DFT results

crystal & symmetry & case & theory & remark & result \\
\hline
Sn3GeSi12 & Cm & Ga substituting for Sn (next to 3 Si and 1 Sn), 1 in 9 & r²SCAN+SOC & doubtful: it includes the strain energy of another functional's geometry & substitutional energy -0.68 eV \\
Mg2Rh5AlB2 & P4/mbm & - & PET-OMAD-S (machine-learned potential) & - & Hill shear modulus 94.81 GPa; E$_{Hill}$ 242.6 GPa; elastic stiffness coefficient c$_{11}$ 296.5 GPa; elastic stiffness coefficient c$_{12}$ 123.3 GPa; elastic stiffness coefficient c$_{13}$ 114.3 GPa; elastic stiffness coefficient c$_{33}$ 359.3 GPa \\
triclinic intermetallic Au$_{2}$Cu$_{13}$(010) & P$\bar{1}$, triclinic & 10.8 Å film & EAM (force field) & - & specific surface energy 1.78 J/m^2 \\
AgNiO$_{2}$ (silver nickelate) & - & (001) thin film, about 7 Å thick (on the ordered crystal's own axes) & DFT (r2SCAN) & - & ionisation energy 5.25 eV \\
monoclinic intermetallic Ba$_{5}$Ga$_{2}$Bi$_{5}$(110) & C2/m, monoclinic & 4.5 Å film & HISS & - & D(E) averaged from about 0.2 eV below to about 0.2 eV above E$_{F}$ 0.372 states/eV per atom \\
cubic cobalt gallium germanide (Co$_{2}$GaGe) & Fm$\bar{3}$m, cubic & - & SevenNet-0 (machine-learned potential) & - & lowest ω$_{opt}$(Γ) (< 0 if imaginary) 111.7 cm^-1 \\
Cr5Fe3 & Cmmm & (010) surface, 7.9 Å film & r²SCAN+rVV10 & doubtful & calculated energy band gap 0.00 eV \\
monoclinic niobium nickel silicide (Nb$_{2}$NiSi$_{2}$) & C2/m, monoclinic & - & PBEsol+DMFT & - & largest paramagnetic-state d-shell local moment at long times 0.028 μB; max. instantaneous d moment 1.723 μB; quasiparticle mass enhancement 1/Z 1.117 \\
Rh3In4 & R-3m & (0001) surface, 14.5 Å film & HSE12s & doubtful: it includes the strain energy of another functional's geometry & specific surface energy 1.09 J/m^2 \\
cubic CdSe (cadmium selenide) & Fm$\bar{3}$m, cubic & substitutional Au impurity at the Cd site, 1 in 16 & DFT (r2SCAN) & - & a 5.703 Å; lattice volume change on a per-atom basis 0.402 % \\
monoclinic Cd$_{2}$Zn$_{4}$S$_{2}$Te$_{3}$Se & Cm, monoclinic & - & vdW-DF-C09 & - & formation energy -0.48 eV per atom \\
VWTaC3 & P3m1 & (11-20) surface, 7.6 Å film & SG4 & - & calculated energy band gap 0.00 eV \\
MgLiCuSiSTe3 & P1 & - & PET-OMAD-S+D3(BJ) (machine-learned potential) & - & bulk modulus K 48 GPa \\
TaRh6Pt5 & Cmmm & - & DFT (LDA) & - & D(E) averaged from about 0.4 eV below to about 0.4 eV above E$_{F}$ 1.186 states/eV per atom \\
orthorhombic Sc$_{5}$Si$_{2}$Sb & Fmmm, orthorhombic & - & DFT (LDA) & - & D(E) averaged from about 0.4 eV below to about 0.4 eV above E$_{F}$ 1.220 states/eV per atom \\
trigonal intermetallic Ti$_{2}$Rh$_{3}$Cu(10$\bar{1}$0) & P$\bar{3}$m1, trigonal & 7.4 Å film & DFT-PBEsol & - & specific surface energy 2.53 J/m^2 \\